Calculated properties

At the DFT-HSE06 level, a neutral Sn vacancy (site 4 of 4) in Sn4GeSi9 [Cm, #8] (42-atom cell) (remark: doubtful: a label or description may not fit the structure that was computed) shows a DOS near EF (about ±0.4 eV) of 0.113 states/eV per atom.
According to DFT-r2SCAN, Sn substituting for In in MgLaAgIn [F-43m] (1 in 8) has a DOS near EF (about ±0.4 eV) of 0.388 states/eV per atom.
At the DFT-PBEsol level, Sc substituting for Y in YCu4 [Fmmm] (1 in 6) shows a DOS near EF (about ±0.4 eV) of 0.460 states/eV per atom.
At the DFT-PBEsol level, Al-site Mg in D0c AlPt3 (1 in 8) shows a DOS near EF (about ±0.4 eV) of 0.583 states/eV per atom.
According to WC, Al3ZnSr2 [Cm, #8] has a DOS near EF (about ±0.4 eV) of 0.454 states/eV per atom.
At the optPBE-vdW level, a neutral Zn vacancy (5-fold site) in Ga4Zn3PtLa2 [P-4m2, #115] (40-atom cell) shows a DOS near EF (about ±0.4 eV) of 0.505 states/eV per atom.
At the DFT-PBEsol level, AlFeMnTi [F-43m, #216] shows a DOS near EF (about ±0.4 eV) of 0.849 states/eV per atom, an electron spin polarization in an energy window around EF of -75.71 % and a max. atomic spin moment ms of 1.570 Bohr magnetons.
At the vdW-DF2 level, Ta5Ti2 [I4/mmm, #139] shows a DOS near EF (about ±0.4 eV) of 1.593 states/eV per atom.
At the optB88-vdW level, Ag-site Au in Al9Ag2Ti [P4/mmm, #123] (1 in 8) shows a DOS near EF (about ±0.4 eV) of 0.408 states/eV per atom.
At the DFT-PBEsol level, Rh-site Ag in Rh3Ca2As [R-3m, #166] (1 in 12) shows a DOS near EF (about ±0.4 eV) of 0.509 states/eV per atom.
At the r2SCAN+SOC level, Cu2C3S3 [P-1, #2] shows a DOS near EF (about ±0.4 eV) of 0.201 states/eV per atom.
According to mBEEF, a neutral Ru vacancy in RuHf2Ge2 [P4/mbm, #127] (30-atom cell) has a DOS near EF (about ±0.4 eV) of 0.355 states/eV per atom.
At the DFT-PBEsol level, Tl substituting for Cd in Cd2HgO3 [R-3m] (1 in 8) shows a DOS near EF (about ±0.4 eV) of 0.075 states/eV per atom.
At the OFR2 level, HgRh2IrLa2 [C2/m, #12] shows a DOS near EF (about ±0.4 eV) of 0.677 states/eV per atom.
At the WC level, N-site S (next to 4 Al, 1 Mo and 1 Zr) in MoAlZrN3 [I4mm, #107] (16.7% S) shows a DOS near EF (about ±0.4 eV) of 0.374 states/eV per atom.
At the HISS level, AuPt(10-10) [P6_3/mmc, #194] (14.5 Å film) shows a DOS near EF (about ±0.4 eV) of 0.441 states/eV per atom.
At the rev-vdW-DF2 level, a neutral Ge vacancy (site 7 of 11) in Sn3Ge11 [R3m, #160] (42-atom cell) shows a DOS near EF (about ±0.4 eV) of 0.191 states/eV per atom.
According to r2SCAN+SOC, Mg3Ag2Ga9 [C2/m] (remark: doubtful) has a DOS near EF (about ±0.4 eV) of 0.250 states/eV per atom.
At the DFT-r2SCAN level, a neutral Sn-on-Zr antisite defect in SnCuZr [P31m, #157] (27-atom cell) shows a DOS near EF (about ±0.4 eV) of 0.421 states/eV per atom.
At the DFT-r2SCAN level, N-site C (site 3 of 3) in Mo3Nb2N5 [P-6m2, #187] (1 in 20) shows a DOS near EF (about ±0.4 eV) of 0.419 states/eV per atom.
According to DFT-HSE06, Al substituting for Zn (next to 3 Pt and 5 Zn) in Ca3Pt4Zn7 [P-1] (1 in 14) has a DOS near EF (about ±0.4 eV) of 0.326 states/eV per atom.
According to DFT-r2SCAN, Co2Nb [P6_3/mmc, #194] has a DOS near EF (about ±0.4 eV) of 1.316 states/eV per atom, an electron spin polarization in an energy window around EF of -11.22 % and a max. atomic spin moment ms of 1.488 Bohr magnetons.
According to DFT-r2SCAN, Ta-site Cr in TaZrHfS6 [P3m1, #156] (1 in 4) has a DOS near EF (about ±0.4 eV) of 0.223 states/eV per atom, an electron spin polarization in an energy window around EF of 9.44 % and a max. atomic spin moment ms of 2.937 Bohr magnetons.
At the rVV10 level, a neutral Te vacancy (site 3 of 5) in In2Sb2SeTe5 [Cm, #8] (30-atom cell) shows a DOS near EF (about ±0.4 eV) of 0.400 states/eV per atom.